Calculated properties

## Ca3CuN2O [P4/mmm]
GGA-PBEsol results
cell volume per atom: 14.5 A^3/atom

## NbMoCo [Cm], at 2.5 GPa
HSE results
cell volume per atom: 14.3 A^3/atom

## K<sub>2</sub>HfHF<sub>5</sub> [Amm2], pressurized to 8 GPa
r²SCAN results
cell volume per atom: 11.9 A^3/atom

## C<sub>4</sub>H<sub>10</sub>N<sub>2</sub>S<sub>4</sub> [P2<sub>1</sub>/c], pressurized to 8 GPa
rVV10 results
remark: doubtful: the k-mesh, or the interpolation on it, may be too coarse
cell volume per atom: 8.8 A^3/atom

## YCr4Cu3O12 [Im-3]
r²SCAN results
remark: doubtful
cell volume per atom: 9.5 A^3/atom

## Ca3Ga2O6 [I4/mmm], -1% uniaxial strain along [100]
PET-OMat-S (machine-learned potential) results
cell volume per atom: 12.7 A^3/atom

## CsNaBr2 [P4/nmm], +0.75% biaxial strain in the (001) plane
GGA-PBEsol results
cell volume per atom: 38.0 A^3/atom

## Cs6GaBAs4 [C2]
r²SCAN results
cell volume per atom: 42.7 A^3/atom